Within rev-vdW-DF2, N/TiC(100) (single adatom, bare surface) (remark: not checked against measurements) is found to have an energy of adsorption from the free atom (negative for stable adsorption) of -5.474 eV.
a single Ni adatom on monolayer MoS₂ under 3% of biaxial tension was studied in rev-vdW-DF2 (remark: the same calculation in r2SCAN+rVV10 missed its lab check on metal adatoms; the program warned about an electronic state), where its energy of adsorption from the free atom (negative for stable adsorption) equals -3.540 eV.
Within r²SCAN+rVV10, a single Zn adatom on bare NiAl(110) (remark: this method missed its lab check on metal adatoms) is found to have an energy of adsorption from the free atom (negative for stable adsorption) of -1.518 eV.
Within r²SCAN+rVV10, a single Ag adatom on Al(100) (remark: this method missed its lab check on metal adatoms) is found to have an energy of adsorption from the free atom (negative for stable adsorption) of -2.911 eV.
Within r²SCAN+rVV10, one Ti adatom on strained Ru(0001) (ε_xx = ε_yy = +1.5%) (remark: this method missed its lab check on metal adatoms) is found to have an energy of adsorption from the free atom (negative for stable adsorption) of -5.954 eV.
Within HSE06+D3(BJ)//r²SCAN+rVV10, a single W adatom on monolayer h-BN under 1.5% of biaxial tension (remark: the same calculation in r2SCAN+rVV10 missed its lab check on metal adatoms; D3's coefficients switch near this geometry; functionals disagree on its spin) is found to have an energy of adsorption from the free atom (negative for stable adsorption) of -0.450 eV.
Within DFT-PBEsol, a single C adatom on Ir(100) (remark: not checked against measurements) is found to have an energy of adsorption from the free atom (negative for stable adsorption) of -8.580 eV.
Ta_1 on monolayer MoTe₂ was studied in HSE06+D3(BJ)//r²SCAN+rVV10 (remark: the same calculation in r2SCAN+rVV10 missed its lab check on metal adatoms; the adatom is metastable, as it's lower once it enters or rearranges the surface; the program warned about an electronic state), where its energy of adsorption from the free atom (negative for stable adsorption) equals -2.532 eV.
Within r²SCAN+rVV10, a single Mg adatom on diamond(111) passivated by one H per top-layer C atom (remark: this method missed its lab check on metal adatoms) is found to have an energy of adsorption from the free atom (negative for stable adsorption) of -0.150 eV.
Within rev-vdW-DF2, a single V atom adsorbed on Si(111) with a monolayer of F (one atop each top-layer Si atom) (remark: the same calculation in r2SCAN+rVV10 missed its lab check on metal adatoms; an idealized termination) is found to have an energy of adsorption from the free atom (negative for stable adsorption) of -2.237 eV.
Ta on 1L 1T-ZrS₂ (one adsorbed atom) was studied in rev-vdW-DF2 (remark: the same calculation in r2SCAN+rVV10 missed its lab check on metal adatoms), where its energy of adsorption from the free atom (negative for stable adsorption) equals -6.061 eV.
a lone P ad-atom on Mo(100) was studied in RPBE (remark: not checked against measurements), where its energy of adsorption from the free atom (negative for stable adsorption) equals -6.360 eV.